Calculations on the aqueous cleavage of the Si-O bond of Si(OCH3)2(CH2OC(O)(C(CH3)(=CH2)))-OCH3 by acid hydrolysis with H3O⁺ (associative pathway, 3 additional explicit waters, etchant concentration 1 mol/L) with ωB97M-V/SMD//B3LYP-D4 (remark: this method missed its lab check; probably too high, as the hydronium must stay beside the bond) yield a gas-phase electronic part of the Gibbs energy barrier at 25 °C of -66.3 kJ/mol, a continuum solvation part of the Gibbs energy barrier at 25 °C of 63.8 kJ/mol, a zero-point part of the Gibbs energy barrier at 25 °C of 6.4 kJ/mol, a thermal enthalpy part of the Gibbs energy barrier at 25 °C of -2.5 kJ/mol and an entropic (-TΔS) part of the Gibbs energy barrier at 25 °C of 61.9 kJ/mol. Calculations on gaseous TiF4(NH3) (name: amminetetrafluorotitanium) with r²SCAN-D4//ωB97X-D3(BJ) (remark: not checked against measurements) yield a vertical ionization energy of 11.99 eV, an adiabatic ionization energy (the cation is in loosely held pieces) of 10.17 eV, a vertical electron affinity of 0.30 eV, an adiabatic electron affinity of 0.61 eV and an anion vertical detachment energy of 1.40 eV. With B3LYP-D4/C-PCM with no outer waters, we obtain for [Zr(C3H6NO2)(OH)3(H2O)](aq) (distorted octahedral, singlet, ligand bound by 1 amine N and 1 carboxyl O; ligand, in any protonation state: L-alaninate) a O-H bond length of the most positive H of 0.971 Å, a zero-point energy of 413.0 kJ/mol and a coordination number of Zr of 6. Calculations on one extra H2O molecule (intact or dissociated into two OH groups) in amorphous In-Ga-Zn-O (In:Ga:Zn = 1:1:4) (at a site beside a void where it rests at charge 0 as two hydroxyls, with O bonded to In at 2.12 Å, In at 2.23 Å, and O bonded to Zn at 1.97 Å, In at 2.20 Å, Zn at 2.43 Å) with HSE06 (relaxed in HSE06) (remark: a learned potential made the glass; not checked against measurements, and a related check on crystals missed; one site in one model; includes a lasting rearrangement of the glass) yield an energy as two hydroxyls less that as the whole molecule of -0.57 eV.